Simulation summary

r2SCAN meta-GGA predicts that SrCuAs (P63/mmc) has a root-mean-square displacement of Sr along one axis at 0 K of 0.043 Å, a root-mean-square displacement of Cu along one axis at 0 K of 0.047 Å and a root-mean-square displacement of As along one axis at 0 K of 0.042 Å.
r2SCAN+rVV10 gives Cd3SeTe2 (No. 9) an atomic volume of 32 Å3/atom.
r2SCAN meta-GGA predicts that AlGaLa2O6 (No. 12) (at 300 K) has a κph of 5.1 W/m-K, an isotope-pure lattice thermal conductivity (LTC) of 5.1 W/m-K, a lattice contribution to the thermal conductivity with 100 nm grains of 4.1 W/m-K, a thermal diffusivity of the lattice of 1.8 mm²/s, an isochoric volumetric heat capacity of 2.85 MJ/(m³ K) and a heat-capacity-weighted anharmonic linewidth (% of frequency) of 3.1.
r2SCAN + spin-orbit coupling predicts that p-type carriers in BiSbTe3 (No. 11) (remark: The undoped crystal's own electrons and holes change the coefficient by 10 μV/K or more up to 10¹⁸ per cm³ at 300 K, up to 10²⁰ at 600 K and up to 10²⁰ at 900 K, and the second set's often at heavier doping and lower temperature too. Those values, of which some even have their sign reversed, hang on the gap, and on giving electrons and holes the same relaxation time. r2SCAN usually makes a gap too narrow. HSE06 gives these bands a gap of 0.33 eV) has a Seebeck coefficient at 600 K and a carrier concentration of 1e+18 cm⁻³ of -26 μV K⁻¹, a Seebeck coefficient at 600 K and a carrier concentration of 1e+19 cm⁻³ of 76 μV K⁻¹, a Seebeck coefficient at 600 K and a carrier concentration of 1e+20 cm⁻³ of 259 μV K⁻¹ and a Seebeck coefficient at 600 K and a carrier concentration of 1e+21 cm⁻³ of 98 μV K⁻¹.
r2SCAN meta-GGA gives BiIrSe (P213) an average vibrational frequency of the bismuth atoms of 120 1/cm, an average vibrational frequency of the iridium atoms of 136 1/cm and an average vibrational frequency of the selenium atoms of 187 1/cm.
HSE06 + spin-orbit coupling gives electron carriers in ZnSnF6 (zinc hexafluorostannate) (No. 148) a Seebeck coefficient at 600 K and a carrier concentration of 1e+18 cm⁻³ of -504 μV K⁻¹, a Seebeck coefficient at 600 K and a carrier concentration of 1e+19 cm⁻³ of -308 μV K⁻¹ and a Seebeck coefficient at 600 K and a carrier concentration of 1e+20 cm⁻³ of -131 μV K⁻¹.
r2SCAN meta-GGA predicts that dehydrated dioptase (copper metasilicate) (remark: without LO-TO splitting) has a maximum zone-center phonon frequency (no LO-TO splitting) of 1055 1/cm.
HSE06 hybrid DFT predicts that AgBi2F12 (No. 2) has a high-frequency dielectric constant ε∞ of 2.65, an optical refractive index of 1.63, a birefringence magnitude of 0.078, a reflectivity below the band gap of 0.057 and an electronic polarizability αe of 18.1 Å³ per formula unit.